DFT results

At the HSE06 with spin–orbit coupling level, electrons in Bi2Se3 (P21/m) shows a highest power factor over relaxation time (300 K) of 7.3 ×10¹⁰ W/(m K² s), a highest power factor over relaxation time (600 K) of 15 ×10¹⁰ W/(m K² s) and a highest power factor over relaxation time (900 K) of 21 ×10¹⁰ W/(m K² s).

According to r2SCAN with spin–orbit coupling, mobile electrons in half-Heusler TiRhBi (remark: The undoped crystal's own electrons and holes change the coefficient by 10 μV/K or more up to 10¹⁸ per cm³ at 600 K and up to 10¹⁹ at 900 K, and the second set's often at heavier doping and lower temperature too. Those values, of which some even have their sign reversed, hang on the gap, and on giving electrons and holes the same relaxation time) has a highest power factor over relaxation time (300 K) of 32 ×10¹⁰ W/(m K² s), a highest power factor over relaxation time (600 K) of 60 ×10¹⁰ W/(m K² s) and a highest power factor over relaxation time (900 K) of 73 ×10¹⁰ W/(m K² s).

At the HSE06 level, mobile electrons in Er2O2Se (P-3m1) shows a highest power factor over relaxation time (300 K) of 9.0 ×10¹⁰ W/(m K² s), a highest power factor over relaxation time (600 K) of 25 ×10¹⁰ W/(m K² s) and a highest power factor over relaxation time (900 K) of 43 ×10¹⁰ W/(m K² s).

According to r2SCAN with spin–orbit coupling, electrons in Ca4Bi2O (I4/mmm) (remark: The undoped crystal's own electrons and holes change the coefficient by 10 μV/K or more up to 10¹⁸ per cm³ at 900 K, and the second set's often at heavier doping and lower temperature too. Those values hang on the gap, and on giving electrons and holes the same relaxation time. r2SCAN usually makes a gap too narrow. HSE06 gives these bands a gap of 0.87 eV) has a highest power factor over relaxation time (with a coefficient of at least 100 microvolt per K, 300 K) of 2.7 ×10¹⁰ W/(m K² s), a highest power factor over relaxation time (with a coefficient of at least 100 microvolt per K, 600 K) of 8.2 ×10¹⁰ W/(m K² s) and a highest power factor over relaxation time (with a coefficient of at least 100 microvolt per K, 900 K) of 23 ×10¹⁰ W/(m K² s).

At the HSE06 with spin–orbit coupling level, holes in UH12C8O6 (P-1) shows a highest power factor over relaxation time (300 K) of 21 ×10¹⁰ W/(m K² s), a highest power factor over relaxation time (600 K) of 25 ×10¹⁰ W/(m K² s) and a highest power factor over relaxation time (900 K) of 23 ×10¹⁰ W/(m K² s).

At the HSE06 with spin–orbit coupling level, electrons in MgHg3Se4 (I-42m) shows a highest power factor over relaxation time (300 K) of 1.0 ×10¹⁰ W/(m K² s), a highest power factor over relaxation time (600 K) of 2.8 ×10¹⁰ W/(m K² s) and a highest power factor over relaxation time (900 K) of 5.2 ×10¹⁰ W/(m K² s).

According to HSE06 with spin–orbit coupling, mobile electrons in Au7P10I (P-31m) has a highest power factor over relaxation time (with a coefficient of at least 100 microvolt per K, 300 K) of 3.1 ×10¹⁰ W/(m K² s), a highest power factor over relaxation time (with a coefficient of at least 100 microvolt per K, 600 K) of 8.1 ×10¹⁰ W/(m K² s) and a highest power factor over relaxation time (with a coefficient of at least 100 microvolt per K, 900 K) of 28 ×10¹⁰ W/(m K² s).

At the HSE06 level, mobile electrons in matlockite-type SmOCl shows a highest power factor over relaxation time (300 K) of 6.1 ×10¹⁰ W/(m K² s), a highest power factor over relaxation time (600 K) of 34 ×10¹⁰ W/(m K² s) and a highest power factor over relaxation time (900 K) of 59 ×10¹⁰ W/(m K² s).

At the r2SCAN with spin–orbit coupling level, holes in the valence band of NaAlP2S6 (Fdd2) shows a highest power factor over relaxation time (300 K) of 15 ×10¹⁰ W/(m K² s), a highest power factor over relaxation time (600 K) of 17 ×10¹⁰ W/(m K² s) and a highest power factor over relaxation time (900 K) of 17 ×10¹⁰ W/(m K² s).

According to r2SCAN with spin–orbit coupling, electrons in LaMgCuP2 (P3m1) (remark: The undoped crystal's own electrons and holes change the coefficient by 10 μV/K or more up to 10¹⁸ per cm³ at 600 K and up to 10¹⁹ at 900 K, and the second set's often at heavier doping and lower temperature too. Those values hang on the gap, and on giving electrons and holes the same relaxation time. r2SCAN usually makes a gap too narrow. HSE06 gives these bands a gap of 1.03 eV) has a highest power factor over relaxation time (with a coefficient of at least 100 microvolt per K, 300 K) of 13 ×10¹⁰ W/(m K² s).

According to HSE06 with spin–orbit coupling, mobile electrons in KIn3Cr2O8(OH)6 (R-3m) (remark: The electrons are so heavy that they may hop rather than move in bands, which the calculation assumes) has a highest power factor over relaxation time (300 K) of 11 ×10¹⁰ W/(m K² s), a highest power factor over relaxation time (600 K) of 11 ×10¹⁰ W/(m K² s) and a highest power factor over relaxation time (900 K) of 10 ×10¹⁰ W/(m K² s).

At the HSE06 with spin–orbit coupling level, holes in the valence band of Ba2TeF2 (I4/mmm) shows a highest power factor over relaxation time (300 K) of 26 ×10¹⁰ W/(m K² s), a highest power factor over relaxation time (600 K) of 56 ×10¹⁰ W/(m K² s) and a highest power factor over relaxation time (900 K) of 78 ×10¹⁰ W/(m K² s).